Simulation summary

crystal	system	functional	remark	vacuum level (VL) shift due to the adsorbate, referenced to the adsorbate-free surface [eV]
Si₀.₅Ge₀.₅(100) passivated with OH on the Si end and H on the Ge end of every dimer, switching sides from one dimer to the next in the row	reacted ZrCp(NMe2)3 (turned into C11H24N3Zr (with H from the slab, on O)), areal coverage of 0.82 per square nanometer	r2SCAN on r2SCAN+rVV10 geometries	one random arrangement of the alloy; other products may be lower	-0.46
pristine rutile TiO₂(110)	adsorbed product of the step N2H4 → NHNH2* + H* (N2H4 dissociates at a bond to H), areal coverage of 0.87 per square nanometer	r2SCAN on r2SCAN+rVV10 geometries	the product may have lower forms	-0.98